Relaxed structures from a DFT study of N on O's site near the interface of amorphous Al2O3 on amorphous InGaZnO4

They can include metastable forms and reference structures, such as a clean host or a free molecule. Learned potentials proposed many of the starting structures, and made any amorphous part.

A periodic cell (Al104Ga40In40NO315Zn40, charge +2, net moment 1 μB), relaxed in HSE06:
540
Lattice="11 11 0 -11 11 0 0 0 25.6374" pbc="T T T"
O -3.404 9.496 0.213
O 7.635 9.487 0.242
O 0.324 9.934 0.184
Ga -2.704 14.793 0.344
O 0.312 20.914 0.258
Ga -2.652 3.855 0.39
In 2.623 3.991 0.531
In 2.624 14.955 0.485
O -5.267 7.199 0.634
O 5.762 7.246 0.589
Zn -4.077 11.25 0.648
Zn 3.641 11.572 0.61
Zn 6.977 11.251 0.653
Zn -7.437 11.562 0.687
In 3.669 7.602 0.874
O 1.519 7.749 0.984
In -1.557 9.115 1.027
Ga -5.276 5.325 1.099
In -7.376 7.514 1.08
O -1.997 16.343 1.121
Ga -5.284 16.364 1.069
In -1.548 20.084 1.076
O -1.964 5.394 1.17
O 3.873 5.478 1.226
In 0.022 6.21 1.186
O -5.146 14.225 1.171
O 5.926 14.24 1.187
In -0.001 17.128 1.213
O 1.454 18.708 1.168
O 3.875 16.393 1.311
O 3.404 9.821 1.487
O -1.876 2.719 1.631
O -7.628 9.824 1.586
O -7.906 13.224 1.648
O 3.132 13.217 1.614
O -1.91 13.683 1.603
Zn -0.001 13.893 1.597
Zn 0.025 2.931 1.657
O 0.438 11.971 1.709
O 0.432 0.999 1.767
Zn 1.524 9.669 1.775
Zn -9.497 9.621 1.862
O 0.983 4.504 2.176
O 0.947 15.457 2.203
O -5.166 11.295 2.32
O 5.829 11.303 2.287
O -1.285 7.598 2.519
O -2.152 10.584 2.475
O 8.841 10.591 2.489
Ga -5.167 13.117 2.571
Ga 5.837 13.114 2.574
O -1.316 18.552 2.551
O -4.598 5.584 2.882
O -4.607 16.584 2.854
Zn -2.513 5.868 3.009
O 4.344 7.735 2.986
Zn -2.538 16.831 2.971
O -6.69 7.711 3.086
Ga -0.581 11.303 3.069
Ga 10.403 11.303 3.108
In 4.326 9.885 3.382
Ga -8.129 13.028 3.444
Ga 2.879 13.022 3.407
Zn -2.137 2.873 3.537
O 0.476 9.742 3.458
In -6.7 9.889 3.469
Zn -2.13 13.864 3.513
O 0.436 20.732 3.511
O 1.08 6.738 3.629
O 1.069 17.705 3.724
O 7.191 13.04 3.82
O -3.814 13.052 3.822
O -6.375 13.674 3.888
O 4.628 13.671 3.882
Ga 1.391 4.897 3.964
Ga -0.208 8.022 3.958
Zn -5.977 15.686 3.988
Zn 5.008 15.682 3.983
Ga 1.378 15.862 3.982
Ga -0.231 18.986 3.981
Zn 2.917 7.141 4.134
In -3.594 10.911 4.12
In 7.413 10.915 4.143
O 2.955 11.335 4.06
O -8.067 11.354 4.133
O -1.671 4.546 4.305
In -4.979 7.335 4.307
In 6.023 7.351 4.27
O -1.683 15.545 4.277
Zn 2.889 18.121 4.266
O 1.67 3.025 4.363
O -4.947 9.391 4.408
O 6.051 9.407 4.394
O 1.693 13.994 4.375
O -0.863 1.468 4.503
O -0.855 12.459 4.474
O 3.237 5.211 4.555
O 3.229 16.189 4.583
O -3.084 6.902 4.992
Zn -9.358 10.196 5.048
Zn 1.677 10.203 5.008
O -3.095 17.905 4.993
O -8.015 8.829 5.138
O 2.994 8.812 5.086
O -2.239 10.066 5.495
O 8.777 10.071 5.502
Ga -5.288 13.401 5.508
Ga 5.703 13.403 5.516
O -4.819 15.204 5.535
O 6.173 15.205 5.533
Zn 0.12 2.984 5.649
O -0.362 8.118 5.75
Zn 0.139 13.947 5.656
O -0.357 19.117 5.774
O 0.873 4.928 5.864
O -4.43 11.868 5.94
O 0.865 15.891 5.892
In -2.775 5.004 5.967
O 6.591 11.89 5.958
In -2.757 16.007 5.957
O 5.094 6.85 6.118
O -5.919 6.852 6.154
In 2.792 4.046 6.368
In 2.797 15.015 6.373
In -1.222 11.541 6.47
In 9.779 11.546 6.496
In -2.347 8.237 6.578
O -6.858 13.332 6.595
O 4.143 13.311 6.599
In -2.347 19.232 6.567
Zn 0.266 6.531 6.715
O -10.172 10.742 6.734
O 0.83 10.732 6.69
Zn 0.277 17.521 6.723
In -7.137 8.297 6.947
In 3.858 8.284 6.899
O -1.271 2.608 7.043
O -1.264 13.597 7.032
Zn 2.745 11.926 7.124
Zn -8.274 11.954 7.127
O 1.485 2.544 7.164
O 1.495 13.514 7.183
O -6.858 10.404 7.312
O 4.144 10.378 7.306
Zn -5.387 5.397 7.412
O -1.622 6.308 7.375
Zn -5.365 16.399 7.372
O -1.615 17.306 7.371
O 1.727 7.678 7.589
O 1.728 18.683 7.618
In -4.644 10.822 7.677
In 6.342 10.82 7.675
O -3.598 4.431 7.795
O -3.945 8.821 7.832
O 7.057 8.824 7.8
O -3.575 15.431 7.792
Ga 0.801 9.287 7.86
Ga 0.806 20.293 7.9
O 3.988 4.51 8.011
O 3.974 15.483 8.022
O -2.567 11.422 8.13
O 8.424 11.422 8.142
In -2.919 13.549 8.497
In 8.05 13.541 8.492
Ga -6.579 13.72 8.545
O -0.884 9.046 8.617
Ga 4.394 13.71 8.582
O -0.881 20.056 8.643
O -4.92 12.881 8.671
O 6.056 12.872 8.694
In 0.212 2.997 8.779
In 0.237 14.014 8.785
Zn -2.468 5.497 9.012
O -6.823 8.333 9.043
O 4.175 8.298 9.007
Zn -2.447 16.503 9.01
O -7.69 12.189 9.14
O 3.322 12.15 9.124
Ga -7.133 10.234 9.196
Ga 3.859 10.19 9.203
O -5.121 6.103 9.32
O 5.896 6.113 9.289
O -9.042 9.76 9.345
O 1.936 9.764 9.307
O -0.061 1.089 9.559
O -1.6 3.767 9.621
Zn 2.241 7.61 9.551
In 6.278 8.138 9.611
O -0.067 12.11 9.579
O -1.564 14.782 9.626
Zn 2.225 18.592 9.582
In -4.741 8.136 9.654
O -5.33 10.393 9.817
O 5.678 10.352 9.802
O 1.651 3.88 9.962
In -1.652 10.898 9.952
In 9.341 10.906 9.972
O 1.638 14.881 10.023
Ga -1.047 7.883 10.107
Zn 1.645 11.514 10.106
Ga -1.041 18.895 10.128
O -2.698 7.028 10.229
Zn -9.375 11.475 10.158
O -2.703 18.047 10.222
Ga 4.65 5.297 10.332
O 0.473 6.936 10.377
O -6.492 14.438 10.363
O 4.472 14.422 10.403
Ga 4.649 16.284 10.395
O 0.45 17.909 10.395
Zn -4.869 12.243 10.588
Zn 6.103 12.219 10.6
O -2.915 12.472 10.595
O 8.053 12.459 10.601
O 3.169 6.432 10.791
O 3.169 17.428 10.791
Ga 2.844 2.971 11.109
Ga 2.816 14.001 11.208
O -1.32 9.337 11.281
O -1.289 20.351 11.302
In 1.2 5.323 11.534
In 1.151 16.316 11.609
In -1.86 2.854 11.672
O 3.326 9.365 11.703
O -8.85 12.397 11.725
O 2.18 12.359 11.722
In -1.766 13.814 11.675
Zn -3.54 6.222 11.95
O -7.693 9.384 11.919
O 5.375 5.93 12.039
Ga -6.847 7.518 12.015
Ga 4.197 7.519 11.99
O -5.184 8.476 11.958
O 5.824 8.5 12.019
Zn -3.471 17.229 11.964
O -5.623 5.919 12.068
O -0.122 3.768 12.151
O -5.774 12.246 12.282
O 5.255 12.175 12.319
O -0.036 14.633 12.264
O -2.933 15.446 12.345
O -2.969 4.468 12.4
Zn -6.067 10.346 12.42
Zn 4.955 10.306 12.426
O 2.796 4.198 12.452
O 2.784 15.242 12.534
O -0.876 1.167 12.775
O -0.834 12.023 12.804
Ga 0.943 1.304 13.087
Ga -1.329 8.876 13.067
Ga 2.122 9.099 13.073
Ga 0.982 12.197 13.091
Ga -1.265 19.854 13.081
O -2.802 7.691 13.217
O -2.774 18.702 13.195
Zn 4.311 4.8 13.33
O 0.463 8.236 13.348
Ga -8.794 9.108 13.394
Zn 4.314 15.839 13.447
O 0.481 19.246 13.464
O 3.208 7.608 13.56
O 0.516 16.585 13.645
O 3.207 18.383 13.56
O 0.715 5.572 13.674
Ga -4.417 8.384 13.767
Ga 6.645 8.415 13.801
Ga -5.103 13.029 13.767
Ga 5.894 12.979 13.816
O -3.267 13.151 13.797
Al -0.01 4.009 13.889
O 7.75 13.168 13.882
O 1.686 10.645 13.952
O -9.592 10.758 13.971
Al -3.174 15.002 14.025
Al -3.295 4.024 14.078
O -4.836 10.139 14.089
O 5.815 14.79 14.068
O -5.154 14.872 14.131
Al 0.094 14.931 14.053
O 6.202 10.149 14.178
O 1.002 2.636 14.332
O 1.073 13.474 14.342
O -1.573 9.888 14.549
O 9.381 9.871 14.541
Al 0.647 6.975 14.637
In 9.293 11.999 14.726
Al 0.54 17.933 14.686
O -1.536 3.968 14.799
In -1.714 12.028 14.754
O -1.535 14.738 14.794
O -3.512 16.494 15
O -3.629 5.517 15.078
O 4.069 5.608 15.228
O 5.669 7.543 15.197
O -5.347 7.568 15.24
O -8.075 9.199 15.227
Al 3.675 7.455 15.326
O -5.743 12.393 15.427
O 4.034 16.654 15.364
Al 3.526 18.466 15.367
O -0.838 7.213 15.533
O 5.328 12.384 15.536
O 3.345 9.255 15.601
Al -5.211 16.3 15.608
O -0.925 18.232 15.612
Al -9.25 10.42 15.707
Al 1.966 10.379 15.73
Al -4.86 10.869 15.69
Al -5.276 5.609 15.85
O 1.97 6.762 15.758
Al 6.251 10.876 15.778
O 1.873 17.703 15.77
O 3.014 3.325 15.939
O 3.045 14.338 15.943
Al -2.387 6.447 15.978
Al -1.245 8.937 16.012
Al -1.351 19.952 16.041
Al 1.3 2.478 16.112
Al 2.44 5.004 16.088
Al 1.377 13.446 16.12
O 0.641 15.194 16.087
Al 2.394 15.984 16.117
Al -2.463 17.439 16.127
O -3.197 11.238 16.182
O 7.929 11.225 16.236
O -0.551 1.875 16.323
O -2.882 8.178 16.326
O 0.412 9.603 16.321
O 0.664 4.221 16.404
O -8.821 11.963 16.365
O 2.253 11.954 16.364
O -0.51 12.812 16.384
O 8.035 8.186 16.456
Al -6.496 13.629 16.506
O 0.265 20.694 16.47
Al -1.204 3.597 16.619
Al 4.518 13.659 16.577
Al -1.173 14.518 16.635
O -5.581 9.725 16.812
O -5.317 14.927 16.817
Al 6.297 7.929 16.938
Al -4.575 8.168 16.909
O 5.654 15.034 16.862
O 5.661 9.722 17.024
O 8.067 13.888 17.054
O -2.101 5.175 17.188
O -2.933 13.776 17.157
O -2.032 16.074 17.186
O 4.029 7.503 17.25
O -7.165 7.646 17.295
O -4.307 17.142 17.27
O -4.464 6.333 17.384
Al 3.937 9.27 17.392
Al -3.755 4.362 17.574
Al 7.993 12.27 17.645
Al -3.726 15.286 17.577
Al -3.047 12.124 17.693
Al -6.972 9.299 17.821
O 2.533 10.147 17.785
O 2.529 5.174 17.854
O -8.466 10.177 17.862
O 2.456 16.159 17.886
Al 0.842 9.54 18.064
O -6.768 12.822 18.085
O 1.451 13.498 18.117
O 1.409 2.435 18.178
Al -8.416 12.038 18.21
O 4.148 12.889 18.163
Al 0.813 20.509 18.181
Al 2.668 6.854 18.258
Al 2.501 11.969 18.298
O 6.487 11.789 18.372
Al 2.647 17.825 18.352
O -0.785 3.485 18.506
Al 1.052 4.306 18.466
O 1.285 7.898 18.515
O -0.919 9.058 18.526
O -0.717 14.46 18.508
O -4.452 11.528 18.575
O 1.272 18.869 18.571
O -4.32 8.472 18.678
Al 1.143 15.226 18.707
O -0.901 20 18.712
O 0.038 5.725 18.837
O 6.348 8.086 18.768
O -1.729 11.835 18.786
Al -0.17 12.767 18.799
Al -0.219 1.841 18.894
O 0.673 11.125 18.863
O 9.187 11.962 18.869
Al 6.087 10.071 19.032
Al -3.863 6.773 19.114
O -10.592 11.029 19.103
O 0.133 16.658 19.081
Al -1.61 5.023 19.206
Al -0.421 7.396 19.196
Al -1.549 15.95 19.238
Al -3.797 17.553 19.158
O -3.579 4.687 19.314
O -2.144 6.792 19.303
O 4.387 9.314 19.252
O -3.552 15.649 19.314
O -2.083 17.722 19.289
Al -5.634 12.538 19.419
Al -0.373 18.364 19.356
Al 5.301 12.575 19.465
O -6.541 9.316 19.587
Al -1.496 10.321 19.67
Al 9.562 10.404 19.651
O 3.471 6.701 19.825
Al -4.66 9.925 19.752
N 7.737 9.851 19.911
O 3.444 17.691 19.931
Al 4.91 7.728 20.133
O 2.837 11.686 20.12
O -8.158 11.776 20.051
O 1.799 4.304 20.31
O 5.98 6.304 20.426
O -5.062 6.383 20.36
O 1.939 15.125 20.359
O -3.034 10.188 20.474
O 5.398 11.137 20.473
O 0.375 12.872 20.537
O -4.94 13.775 20.495
O 6.128 13.751 20.544
O 0.366 1.928 20.602
Al -6.199 7.743 20.705
Al 1.132 11.138 20.715
Al -9.805 11.282 20.711
O -5.599 11.345 20.74
Al 6.182 15.648 20.812
O -1.241 4.691 20.935
O -0.118 7.41 20.946
O 7.464 8.992 20.933
O -9.076 9.617 20.863
Al 3.783 10.229 20.876
Al -7.334 10.376 20.936
Al -4.869 15.583 20.872
Al 2.945 5.503 20.982
O 2.068 9.489 20.955
O -1.3 15.666 20.99
Al 2.96 16.407 21.033
O -0.501 10.324 21.083
O -0.001 18.46 21.094
O -4.849 8.804 21.374
O 9.773 10.536 21.446
Al 1.29 3.082 21.475
Al 1.324 13.922 21.514
O 4.318 4.533 21.615
O 4.415 15.526 21.61
Al 0.036 5.755 21.741
Al 1.279 8.152 21.726
O 4.446 8.553 21.657
Al 0.03 16.721 21.806
Al 1.611 19.097 21.808
Al -4.4 12.654 21.887
O 1.833 6.429 22.025
O -7.393 8.237 21.996
Al 6.829 12.88 21.959
Al -3.458 9.616 22.087
O 1.813 17.235 22.093
Al 8.23 9.958 22.185
O -3.79 4.878 22.323
O -2.744 13.329 22.317
O 8.448 13.477 22.379
Al -2.153 15.176 22.449
O -3.834 15.818 22.36
Al -2.07 4.333 22.459
O -9.989 11.358 22.498
O 1.065 11.383 22.549
O -8.368 13.461 22.525
O 2.726 13.459 22.559
O 0.459 14.958 22.632
O 0.486 4.089 22.66
O -7.173 10.908 22.731
O 3.963 10.954 22.703
O 7.047 11.202 22.727
Al -0.431 10.302 22.865
O -4.136 11.09 22.903
Al -6.902 14.368 22.935
Al 4.177 14.372 22.946
O -2.013 9.136 22.987
O -1.215 5.988 23.052
O -5.429 13.411 23.126
Al -0.305 21.252 23.055
O 5.695 13.468 23.157
O -1.17 16.892 23.153
O 0.562 8.787 23.256
Al -8.548 11.845 23.299
Al 2.549 11.812 23.268
O 0.812 19.816 23.331
Al 4.314 8.056 23.359
O -1.813 20.13 23.384
O -5.96 6.423 23.575
O 5.037 6.505 23.556
Al -6.84 7.89 23.621
Al 5.454 10.886 23.623
Al -4.398 5.784 23.734
Al -1.685 7.529 23.75
Al -5.706 10.81 23.726
Al -4.435 16.785 23.727
Al -2.239 12.787 23.934
Al -1.65 18.408 23.866
Al 8.922 12.917 24.011
O 5.551 9.188 24.111
O -3.392 7.187 24.18
O -5.623 9.11 24.221
O -0.98 11.566 24.176
O -1.669 14.559 24.244
O -3.365 18.135 24.192
O -1.582 3.681 24.32
O 10.116 11.638 24.28
Al 0.129 14.97 24.329
Al 0.205 4.016 24.375
O 2.914 8.203 24.484
O -6.943 14.487 24.692
O 4.135 14.498 24.705
O 2.87 19.015 24.78
Al 1.105 8.429 24.938
O 2.212 11.566 24.941
O -8.84 11.542 24.959
Al -5.294 13.647 25.027
Al 5.8 13.681 25.042
O -4.246 4.647 25.13
Al 6.644 8.262 25.138
O -4.301 15.644 25.125
Al 1.094 19.362 25.066
O 1.079 5.229 25.238
O -0.726 7.683 25.246
Al -4.41 8.24 25.189
O -5.817 11.806 25.199
O 5.307 11.824 25.152
O -3.507 12.954 25.172
O 7.59 12.991 25.174
O 1.046 16.143 25.243
O 0.602 13.59 25.322
O -0.655 18.606 25.317
O 0.671 2.637 25.37
Al 0.508 11.764 25.473
Al 0.504 0.786 25.576
